Simulation summary

cassiterite (tin dioxide), Sb_Sn-Ga_Sn pair, energetically preferred configuration in each charge state | HSEsol (remark: not checked against measurements) | trace of the relaxation volume tensor for q = +1, EF at the VBM -6.2 Å³ | V_rel (q = +1, EF = CBM) 2.3 Å³
OH-terminated α-cristobalite SiO₂(101) bearing 4.9 single Si–OH groups per square nanometer, N atom (in a molecule with no bond to the surface; bonded to 2 C and Zr; one of 4 alike) of intact adsorbed Zr(NEtMe)4, θ = 0.61 nm⁻² | r2SCAN on r2SCAN+rVV10 geometries (remark: at best metastable, as a reacted form is lower) | ground-state partial charge on N from Bader analysis -1.32 e | final-state partial charge on N from Bader analysis, including the charge of the core hole -1.22 e | gain in QTAIM electron population of the adsorbate due to the core hole (exaggerates the charge transfer) 0.07 | max–min spread in initial-state N 1s chemical shifts among like atoms 0.36 eV
the aqueous cleavage of the In-N bond of In(OH)2(H2O)-NHIn(OH)2(H2O) (a cluster model of InN) by F⁻, 3 further explicit waters, etchant at 1 mol/L, a path on which the metal first binds the new group | ωB97M-V/SMD//B3LYP-D4 (remark: this method missed its lab check; the change with temperature is unreliable; the metal has fewer neighbors than in many solids, so may react far more easily than its film; the metal may hold too few waters; ωB97M-V's barriers on metals are below measured ones; forms with a further bridge, which can be much lower, were left out) | free energy of activation ΔG_act (80 °C, max. rise from reactants or any prior minimum) 61.8 kJ/mol | log10 k (Eyring, per bond, k in s⁻¹, 80 °C, 1 M etchant) 3.7
OH-covered Al-terminated Ni₂Al₃(101̄1), 1.21 nm² surface supercell | RPBE//rev-vdW-DF2 (remark: not checked against measurements; the surface itself rearranges; at best metastable in rev-vdW-DF2) | mean formation energy per adsorbate at 14.1 per nm², against H₂O(g) and H₂(g) -1.06 eV | mean formation energy per adsorbate at 14.9 per nm², against H₂O(g) and H₂(g) -1.01 eV | mean formation energy per adsorbate at 16.5 per nm², against H₂O(g) and H₂(g) -0.89 eV | mean formation energy per adsorbate at 17.4 per nm², against H₂O(g) and H₂(g) -0.81 eV
RuTi in Pm3̄m, silver diffusion by exchange with a vacancy, on the Ti sublattice, in a pair with one Ti vacancy | r2SCAN (remark: not checked against measurements; may not be converged with the cell's size) | binding energy of the solute–vacancy pair (positive values mean binding) -0.29 eV
dissociation of adsorbed CH₃CHC into CH₂CHC* and H* on Al-terminated ZrAl₃(110) (D0₂₃ structure) | optB88-vdW//rev-vdW-DF2 (remark: not checked against measurements) | energy of reaction with all species adsorbed separately 0.11 eV
C on N's site with added H near the interface of Al2O3 on GaN(0001), 6.1 Å into the GaN from its (0001̄) nitrogen-face interface with Al₂O₃ (interface 2) | HSE06 (remark: one site in one model) | net spin magnetic moment in charge state 0 0.00 Bohr magnetons
amorphous oxide with a metal composition of In:Ga:Zn = 10:1:1, O atom (bonded to 3 In and 1 Zn; 2.88 Å from the defect) at an O vacancy holding one H (charge -1; as H on metal; the missing O was bonded to 4 In; nearest metals In at 1.7 Å, In at 1.9 Å, In at 2.6 Å, In at 2.6 Å and In at 4.0 Å) | r2SCAN (remark: such values missed their lab check; a learned potential made the glass; it may ionize in a larger cell; metals trap two of the electrons, and in HSE06 such forms are almost never as stable as charge +1) | ¹⁷O quadrupole coupling constant (C_Q) 3.05 MHz | ηQ 0.89
ordered GeSe₀.₂₅S₀.₇₅ in P1̄, Pd_Ge, ordered-alloy host, defect on the 2i Wyckoff position with 2 S and 1 Se neighbours (mean distance 2.48 Å), growth extreme that favours the defect, μ_Pd − μ_Pd(elemental) = -0.94 eV, μ_Ge − μ_Ge(elemental) = 0 eV | r2SCAN+rVV10 with HSE06 band edges (remark: not checked against measurements) | formation energy in the 0 charge state with the Fermi level at the valence band maximum 1.54 eV | formation energy in the -1 charge state with the Fermi level at the valence band maximum 2.13 eV | formation energy in the -2 charge state with the Fermi level at the valence band maximum 2.95 eV | formation energy (EF = Eg/2) 1.32 eV
a-InGaZnO₄ (6.9 OH/nm²), C atom (in C2H5Ga; bonded to 2 H, C and Ga) of the adsorbed product of the step O-H* + O-GaEt2* → (O)2GaEt* + C2H6 (earlier: GaEt3 binds at O-H and loses Et as C2H6), θ = 0.86 nm⁻² | r2SCAN+rVV10 (remark: one small patch, and a learned potential made the glass; the surface is metastable, as it has a lower form; the product may have lower forms) | internuclear distance of the carbon-hydrogen bond 1.09 Å | C–C bond length 1.53 Å | internuclear distance of the carbon-gallium bond 1.94 Å | vertical distance above the highest heavy atom of the adsorbate-free surface 1.0 Å
RhCp(C2H4)2/NH₃ thermal ALD process for Rh on Rh(100), doses: 10 Pa for 2 s then 100 Pa for 10 s, with 5 s purges | a mean-field microkinetic model on optB88-vdW//rev-vdW-DF2 (worse than guessing on published processes) (remark: this model missed its lab check; the precursor already loosens a ligand as it lands; the model has no sink for the precursor's carbon, so any that stays limits growth; saturation is unsure, as dense layers rebuild the surface; no growth of Rh, with solid C favoured; that may be false, as this functional puts deposition too far uphill) | net GPC (Rh, 100 °C) 0.00 atoms/nm² | net GPC (Rh, 200 °C) 0.00 atoms/nm² | net GPC (Rh, 300 °C) 0.00 atoms/nm² | net GPC (Rh, 400 °C) 0.034 atoms/nm²
COH* → CO* + H*, Al/Cu-terminated η2-CuAl(001), axes b < c < a | harmonic transition-state theory on optB88-vdW//rev-vdW-DF2 (remark: the same calculation in rev-vdW-DF2 missed its lab check on barriers) | log10(kf/s⁻¹) at 200 °C 6.7 | log10(kf/s⁻¹) at 300 °C 7.8 | log10(kf/s⁻¹) at 400 °C 8.6 | log10 of the reverse reaction rate per site in s⁻¹ at unit coverages and 300 °C -2.1
CH₃OH* → CH₃O* + H* on Mo(321) precovered with 10.8 F/nm², 1.11 nm² surface supercell | r2SCAN+rVV10//rev-vdW-DF2 (remark: not checked against measurements) | energy of reaction with all species adsorbed separately -1.03 eV
lone Sn ad-atom on Ta(110) | r2SCAN+rVV10 (remark: this method missed its lab check on barriers) | adatom migration barrier for hopping in the most favorable direction 0.272 eV
amorphous oxide with a metal composition of In:Ga:Zn = 1:1:4, O atom (neighbours Ga at 1.90 Å (which has 4 O), Ga at 1.93 Å (4 O), Zn at 2.04 Å (4 O), In at 2.33 Å (5 O); 3.16 Å from the defect) at an O vacancy (charge 0; the missing O was bonded to 2 In and 2 Zn; nearest metals In at 1.5 Å, Zn at 1.8 Å, Zn at 2.2 Å, Ga at 3.0 Å and In at 3.1 Å), broadening width 1 eV, energies corrected to reproduce the experimental peak in ZnO | LAK with a full core hole on r2SCAN geometries (remark: such values missed their lab check; a learned potential made the glass) | O K-edge XANES onset energy at σ = 0.25 Mb 532.66 eV | center of mass of the O K-edge XAS spectrum between 528 and 548 eV 538.71 eV | X-ray absorption peak energy Ep (O K edge, 1st of 2 peaks) 534.7 eV | energy of the 2nd of 2 peaks in the O K-edge XANES 539.2 eV
SiH₂(SiH₃)-H + HF₂⁻ + NH₄⁺ (aq), Si-H bond cleavage (Si cluster), 1 M pre-complexed etchant, +3 explicit H2O, associative route | LC-ωPBE-D3(BJ)/SMD//B3LYP-D4 (remark: this method missed its lab check) | Gibbs energy change ΔG for forming the prereaction complex from the separated reactants at 25 °C 32.2 kJ/mol | ΔG‡(TS1) vs. separated reactants (Si–F formation + H transfer, 25 °C) 75.0 kJ/mol | Gibbs free energy of the intermediate (adduct) relative to the separated reactants at 25 °C 71.9 kJ/mol | Gibbs free energy of TS2 (Si–H bond cleavage with H transfer) relative to the separated reactants at 25 °C 79.1 kJ/mol | relative free energy of the product complex (PC) at 25 °C, with the sum of the isolated reactants set to zero -45.4 kJ/mol
Hf(MeCp)2(CH3) adsorbed on Si-terminated HfSi(210) (axes b < c < a) | optB88-vdW//rev-vdW-DF2 (remark: the same calculation in rev-vdW-DF2 missed its lab check) | E_f [reference phases: Hf(s), CH₄(g), H₂(g)] 9.53 eV
amorphous oxide with a metal composition of In:Ga:Zn = 1:4:1, In atom (bonded to 5 O; 2.84 Å from the defect) at interstitial H (charge -1; as H on metal; nearest metals In at 1.8 Å, Ga at 2.2 Å, Ga at 2.5 Å, Ga at 2.7 Å and In at 2.8 Å) | LAK on r2SCAN geometries (remark: such values missed their lab check, which had only other elements; a learned potential made the glass; usually not the lowest form at this charge; includes a lasting rearrangement of the glass) | ¹¹⁵In quadrupole coupling C_Q (eQV_zz/h) -187 MHz
isolated Co atom adsorbed on Ru(0001) covered by two pseudomorphic Al overlayers | transition-state theory on r2SCAN+rVV10 (remark: not checked against measurements; the adatom is metastable, as it's lower once it enters or rearranges the surface; the added element's arrangement is assumed) | jump rate per path along the easiest diffusion direction at 25 °C 5e+09 s⁻¹ | jump rate per path along the easiest diffusion direction at 100 °C 1.9e+10 s⁻¹ | jump rate per path along the easiest diffusion direction at 250 °C 8.6e+10 s⁻¹
aqueous cleavage of the Si-O bond of the silicon oxynitride cluster model Si(NH₂)(OH)₂-OSiH₃ by two HF, 1 M pre-complexed etchant, +3 explicit H2O, associative route | PBE0-D3(BJ)/SMD//B3LYP-D4 (remark: this method missed its lab check; probably overstates the barrier, as another protonated group would leave first) | free energy of activation ΔG_act (25 °C, max. rise from reactants or any prior minimum) 49.0 kJ/mol | common logarithm of the transition-state theory (TST) rate per bond per second with 1 molar pre-associated etchant at 25 °C 4.2
Zn on Hf's site near the interface of amorphous HfO2 on amorphous InGa3Zn2O8, 1.3 Å into the amorphous HfO2 from interface 2, at a site bonded to 6 O | HSE06 (remark: one site in one model; not converged with the cell's size; this method missed its lab check) | Hubbard U of the defect level, U_eff, with q = -1 as the middle charge state 0.08 eV
periclase (magnesium oxide), Ag_Mg, total magnetic moment 1 μB for q = 0 and 0 μB for q = -1 | r2SCAN (remark: such barriers missed their lab check, and real ones can be far lower) | classical electron capture barrier at charge 0 from the configuration coordinate diagram 1.04 eV | electron capture barrier from Marcus theory (initial charge state 0) 1.29 eV | activation barrier for capture of a hole at charge -1, Marcus model 0.18 eV
interstitial O near the interface of amorphous La2O3 on amorphous SiO2, 3.2 Å into the amorphous La2O3 from interface 1, bonded to 4 La + 1 O at charge +2, bonded to 4 La at charge -2 | HSE06 (remark: one site in one model; a metastable level; includes a wider rearrangement of the stack; the defect moves or rebonds away from this site; not converged with the cell's size; its depth differs with its charge; this method missed its lab check) | defect level (0/-1) above EV of a-La₂O₃ 2.01 eV | depth of the (0/-1) defect level below the conduction band edge of amorphous La₂O₃ 2.71 eV | defect level (0/-1) above EV of a-SiO₂ 4.12 eV | depth of the (0/-1) defect level below the conduction band edge of amorphous SiO₂ 3.35 eV | defect level (-1/-2) above EV of a-La₂O₃ 0.91 eV | depth of the (-1/-2) defect level below the conduction band edge of amorphous La₂O₃ 3.81 eV
Ge-Sn bond oxidation in an aqueous medium with HO₂⁻ as the oxidant (GeSn represented by a GeF₃-SnH₃ cluster), explicit solvation by 3 extra waters, 1 molar etchant, oxidation in more than one elementary step | PBE0-D3(BJ)/SMD//B3LYP-D4 (remark: this method missed its lab check; the change with temperature is unreliable; another path, with a much lower barrier, may be taken instead; a lower path may exist) | log10 k (Eyring, per bond, k in s⁻¹, 80 °C, 1 M etchant) 3.0